Computed values

crystal & functional & remark & ΔE‡ from the separately adsorbed reactants [eV] \\
\hline
c-[CCH$_{2}$CH$_{2}$CHCHCHCH$_{2}$CH]* + O* → c-[CCH$_{2}$CH$_{2}$CCHCH$_{2}$CHCH]* + OH* on Ir(100) & rev-vdW-DF2 & this method missed its lab check & 0.78 \\
surface reaction ZrF4* + AlCl2* → AlCl2F* + ZrF3* on Al-terminated D0_23-ZrAl3(110) & optB88-vdW//rev-vdW-DF2 & the same calculation in rev-vdW-DF2 missed its lab check & 0.68 \\
surface step Pt(CH$_{2}$CHCH$_{2}$)* + H* → Pt* + CH$_{3}$CHCH$_{2}$* on the Pt(111) surface & RPBE//rev-vdW-DF2 & the saddle is only one stage's, and another may be higher; DFT didn't follow the whole path & 1.04 \\
CHCHCHC* + O* → CCHCHC* + OH* step on the (100) surface of Rh & optB88-vdW//rev-vdW-DF2 & the same calculation in rev-vdW-DF2 missed its lab check & 0.87 \\
I abstraction by adsorbed Al(N(CH$_{3}$)$_{2}$)2 from CuI* to form Al(N(CH$_{3}$)$_{2}$)2I* and Cu* over θ phase CuAl$_{2}$(101) terminated by Al and Cu & rev-vdW-DF2 & this method missed its lab check; the surface itself rearranges & 0.16 \\
elementary step *Al(CH$_{3}$)$_{3}$I + *MoO$_{2}$I → *Al(CH$_{3}$)$_{2}$I + *MoO$_{2}$(CH$_{3}$)I on the Mo(111) surface & optB88-vdW//rev-vdW-DF2 & the same calculation in rev-vdW-DF2 missed its lab check; a pose with a barely broken bond is lower; the path may rise further; only an estimate, as no saddle converged & 1.05 \\
reaction Cu(P(CH3)3)(Cp)* + H* → Cu(P(CH3)3)* + CpH* on Al/Cu-terminated η2-CuAl(001) (axes b < c < a) & optB88-vdW//rev-vdW-DF2 & the same calculation in rev-vdW-DF2 missed its lab check; the saddle is only one stage's, and another may be higher; DFT didn't follow the whole path & 0.63 \\